First-principles data

[GFN1-xTB (tight binding)] GeSi3 (P2/m): calculated gap between filled and empty levels = 0.105 eV
[rSCAN] Al3BAs4 (R3m), neutral As-on-B antisite, 32-atom cell: calculated gap between filled and empty levels = 0.000 eV
[GGA-PBE] trigonal In3Al3P2Sb4 (P3m1): calculated gap between filled and empty levels = 0.000 eV
[LDA] SnGeO4 (Cmmm), neutral Sn vacancy, 24-atom cell: calculated gap between filled and empty levels = 0.000 eV